Al substituting for Ni in Hf2TiNi2 (C2/m) (1 in 14) was studied in r2SCAN meta-GGA, where its lattice parameter along the a axis equals 6.620 angstrom, its b equals 8.609 angstrom, its unit cell dimension c equals 3.379 angstrom, its average nearest-neighbor distance at the 7-coordinate dopant site equals 2.714 angstrom and its change in cell volume per atom equals 1.206 %.